First-principles data

Within rVV10, Zr₂WTaS₈ (P3m1, no. 156) is found to have a c33 of 50.73 GPa, a c44 of 5.67 GPa and a VRH Poisson's ratio of 0.309.